| Formula | Space group | Theory | Remark | Electron band mass [mₑ] |
|---|---|---|---|---|
| trigonal BaHfV₂O₈ | P3̄m1, trigonal | optB88-vdW+U | - | 1.22 |
| tetragonal Al₂SnS | I4̄2d, tetragonal | EV93 | - | 0.38 |
| rhombohedral ordered Cs₀.₅Li₀.₅H | R3m, rhombohedral | optB88-vdW | - | 0.65 |
| rhombohedral Zn₂BiSbO₆ | R3̄, rhombohedral | PBEsol | - | 0.33 |
| rhombohedral Sc₂Se₃ | R3̄c, rhombohedral | r2SCAN | - | 1.08 |
| cubic CsRbKSb | F4̄3m, cubic | r2SCAN | - | 0.17 |
| Y2AlInO6 | P21/c | r²SCAN+rVV10 | - | 0.45 |
| tetragonal In₂Al₂AsSb₃ | P4̄m2, tetragonal | LDA | doubtful: the gap is so narrow that the bands may be inverted | 0.03 |
| trigonal SnPAsO₆ | P312, trigonal | r2SCAN | - | 0.42 |
| triclinic Na₂BeGeSe₃S | P1, triclinic | PBEsol | doubtful | 1.76 |
| monoclinic K₂ThGeSeS₃ | Pm, monoclinic | LAK | - | 0.89 |
| CdPb3S3Se | Pmmm | HSE06 | - | 0.28 |